- La2BiTe (I41/amd), temperature: 1200: PET-MAD, by classical dynamics at 300 K αL(300 K) from MD with a universal MLIP 13.8 ×10⁻⁶ K⁻¹